Within PET-OMAD-S (machine-learned potential), the potassium copper sulfide KCu3S2 [P-3m1, #164] is found to have an elastic constant C44 of 13.04 GPa, a Poisson's ratio (Hill average) of 0.258, a longitudinal speed of sound in a polycrystal of 3.041 km/s, a transverse speed of sound in a polycrystal of 1.738 km/s and an elastic Debye temperature of 203.1 K.
Within MGGAC, ZrRhAl2 [Cmcm] is found to have a density of states within about 0.2 eV of the Fermi level of 0.524 states/eV per atom.
ordered Rb0.5K0.5O [C2/c, #15] was studied in DFT (r2SCAN), where its mean distance from Rb to its 6 nearest neighbours equals 2.793 Å.
Within DFT (PBEsol), the lanthanum hafnium niobium oxide LaHfNbO6 [P-31c, #163] (biaxially strained by -0.5% in the (0001) plane) (remark: without LO-TO splitting) is found to have a highest zone-center phonon frequency of 712 cm-1.
Within Stillinger-Weber (force field), Cd3HgS2Se2 [P3m1, #156] is found to have a volume of 26.3 Å³/atom.
Within DFT (r2SCAN), Se2Te2VW [P3m1, #156] is found to have a calculated band gap of 0.00 eV.
the Ta-Co compound TaCo3 [Fmmm, #69] was studied in hybrid DFT (HSE06), where its net magnetic moment equals 0.95 μB/atom.
Within hybrid DFT (HSE06), the silver cadmium gallium oxide AgCd2GaO4 [Pmn2_1, #31] (remark: doubtful) is found to have a hole mass (harmonic mean over directions) of 3.359 m_e.